TiN gate on 2.5 nm HfO2 with a 0.5 nm SiO2 interfacial layer, 2 N in the oxygen plane and 2 Sc in the plane of contact
functional: Tsu-Esaki tunnelling with the PBEsol/HSE06 barrier and PBEsol band mass
log₁₀ of the leakage current density through the gate stack: -2.84 A/cm²

HfN gate on 2.2 nm HfO2 with a 0.5 nm SiO2 interfacial layer and an oxygen plane incorporating 1 C and 2 N
functional: Tsu-Esaki tunnelling with the PBEsol/HSE06 barrier and PBEsol band mass
log₁₀ of the leakage current density through the gate stack: -3.05 A/cm²